{"formula": "Cs2Hg2Br2I3Cl", "sg": "Pm", "xc": "DFT (PBEsol)", "remark": "doubtful", "harmonic mean of the directional hole effective masses [mₑ]": 2.038}
{"formula": "Ba3Al2MoO9", "sg": "P-3m1", "xc": "DFT (PBEsol)", "remark": "doubtful: two programs disagree under PBEsol", "harmonic mean of the directional hole effective masses [mₑ]": 1.411}
{"formula": "orthorhombic Sc4Y3N7", "sg": "Immm", "xc": "r2SCAN meta-GGA", "harmonic mean of the directional hole effective masses [mₑ]": 0.367}
{"formula": "Cd2Si2PSb2As", "sg": "C2", "xc": "DFT (PBEsol)", "remark": "doubtful: the gap is so narrow that the bands may be inverted", "harmonic mean of the directional hole effective masses [mₑ]": 0.082}
{"formula": "rhombohedral GdFClI", "sg": "R3m", "xc": "HSE06+D3(BJ)", "remark": "doubtful", "harmonic mean of the directional hole effective masses [mₑ]": 0.652}
{"formula": "orthorhombic Pb4SnS3Te2", "sg": "Imm2", "xc": "TASK", "remark": "doubtful: the cells may differ in a second way, such as a distortion that only some of them made, so their differences needn't come from the stated change", "harmonic mean of the directional hole effective masses [mₑ]": 0.146}
{"formula": "cubic CaZn3O4", "sg": "P-43m", "xc": "HLE17", "harmonic mean of the directional hole effective masses [mₑ]": 1.493}
{"formula": "CsSnTe3", "sg": "P-1", "xc": "DFT (PBEsol)", "remark": "doubtful", "harmonic mean of the directional hole effective masses [mₑ]": 0.862}
{"formula": "orthorhombic TiSiC2", "sg": "Pmn21", "xc": "DFT (PBEsol)", "remark": "doubtful", "harmonic mean of the directional hole effective masses [mₑ]": 1.014}
{"formula": "monoclinic K2Li2ZrSe4", "sg": "C2/m", "xc": "HSE12", "remark": "doubtful", "harmonic mean of the directional hole effective masses [mₑ]": 0.569}
{"formula": "tetragonal Mg5O2Te3", "sg": "I-4m2", "xc": "DFT-LDA", "harmonic mean of the directional hole effective masses [mₑ]": 0.527}
{"formula": "orthorhombic In2BiSbS6", "sg": "Pmn21", "xc": "r2SCAN meta-GGA", "remark": "doubtful", "harmonic mean of the directional hole effective masses [mₑ]": 1.332}
{"formula": "monoclinic Cu2Al2STe3", "sg": "C2", "xc": "r2SCAN meta-GGA", "harmonic mean of the directional hole effective masses [mₑ]": 0.358}
{"formula": "rhombohedral Cs2Na2HgAs2", "sg": "R-3m", "xc": "DFT (PBEsol)", "harmonic mean of the directional hole effective masses [mₑ]": 1.421, "modulus of rigidity (Hill average) [GPa]": 4.42, "isotropic Young's modulus in the Voigt–Reuss–Hill (VRH) scheme [GPa]": 12.05, "elastic stiffness c11 [GPa]": 23.54, "elastic stiffness c12 [GPa]": 8.83}
{"formula": "orthorhombic Na4Au2PBi", "sg": "Amm2", "xc": "DFT (PBEsol)", "remark": "doubtful: the gap is so narrow that the bands may be inverted", "harmonic mean of the directional hole effective masses [mₑ]": 0.252}
{"formula": "ZrSe2Cl2", "sg": "C2/m", "xc": "r²SCAN+D3(BJ)", "remark": "doubtful", "harmonic mean of the directional hole effective masses [mₑ]": 1.109}
{"formula": "orthorhombic B5N3PAs", "sg": "Imm2", "xc": "r²SCAN+SOC", "remark": "doubtful", "harmonic mean of the directional hole effective masses [mₑ]": 0.285}
{"formula": "InGaAl2P3Sb", "sg": "Cm", "xc": "TASK", "harmonic mean of the directional hole effective masses [mₑ]": 0.264}
{"formula": "cubic TiAuAl", "sg": "F-43m", "xc": "WC", "remark": "doubtful", "harmonic mean of the directional hole effective masses [mₑ]": 1.861}
{"formula": "tetragonal Sr3PbSe4", "sg": "P4/mmm", "xc": "r2SCAN meta-GGA", "harmonic mean of the directional hole effective masses [mₑ]": 0.239}
{"formula": "rhombohedral ordered Sr0.5Ca0.5O", "sg": "R-3m", "xc": "mTASK", "harmonic mean of the directional hole effective masses [mₑ]": 0.987}
{"formula": "orthorhombic MnAlSi", "sg": "Pnma", "xc": "r2SCAN meta-GGA", "remark": "doubtful", "harmonic mean of the directional hole effective masses [mₑ]": 1.141}
{"formula": "trigonal NaGaPH", "sg": "P3m1", "xc": "DFT-LDA", "harmonic mean of the directional hole effective masses [mₑ]": 0.294}
{"formula": "tetragonal LaLuNb2O8", "sg": "I-4", "xc": "HLE17", "remark": "doubtful", "harmonic mean of the directional hole effective masses [mₑ]": 2.678}
{"formula": "tetragonal Hg2SnGeP4", "sg": "I-4", "xc": "LAK", "harmonic mean of the directional hole effective masses [mₑ]": 0.117}
{"formula": "cubic perovskite BaSiO3", "xc": "DFT (PBEsol)", "remark": "doubtful", "harmonic mean of the directional hole effective masses [mₑ]": 0.904}
{"formula": "rhombohedral CdSc4P4S", "sg": "R3m", "xc": "DFT (PBEsol)", "harmonic mean of the directional hole effective masses [mₑ]": 2.304, "modulus of rigidity (Hill average) [GPa]": 8.84, "isotropic Young's modulus in the Voigt–Reuss–Hill (VRH) scheme [GPa]": 25.37, "elastic stiffness c11 [GPa]": 79.63, "elastic stiffness c12 [GPa]": 58.18}
{"formula": "monoclinic RbGaBr3", "sg": "C2/m", "xc": "DFT (PBEsol)", "harmonic mean of the directional hole effective masses [mₑ]": 1.859, "modulus of rigidity (Hill average) [GPa]": 2.72, "isotropic Young's modulus in the Voigt–Reuss–Hill (VRH) scheme [GPa]": 7.34, "highest Γ-point phonon frequency of the simulation cell [cm^-1]": 304.2, "Poisson's ratio νH in the Hill approximation": 0.350, "polycrystalline longitudinal sound velocity [km/s]": 1.800}
{"formula": "MgCd2Zn2Se5", "sg": "Imm2", "xc": "DFT (PBEsol)", "harmonic mean of the directional hole effective masses [mₑ]": 0.266, "modulus of rigidity (Hill average) [GPa]": 19.11, "isotropic Young's modulus in the Voigt–Reuss–Hill (VRH) scheme [GPa]": 51.43, "Poisson's ratio νH in the Hill approximation": 0.346, "polycrystalline longitudinal sound velocity [km/s]": 3.994}
{"formula": "monoclinic BaSrAuO2I", "sg": "C2/m", "xc": "r2SCAN meta-GGA", "harmonic mean of the directional hole effective masses [mₑ]": 4.605, "highest Γ-point phonon frequency of the simulation cell [cm^-1]": 586.7, "mixing energy relative to Ba2AuO2I and Sr2AuO2I in the R-3m structure [meV atom⁻¹]": 5.564}
{"formula": "hexagonal Ba3MgO4", "sg": "P63/mmc", "xc": "r2SCAN meta-GGA", "remark": "doubtful: two programs disagree under PBEsol", "harmonic mean of the directional hole effective masses [mₑ]": 0.884}
{"formula": "orthorhombic MgCd2ZnO4", "sg": "Pmm2", "xc": "r2SCAN meta-GGA", "remark": "doubtful", "harmonic mean of the directional hole effective masses [mₑ]": 0.515}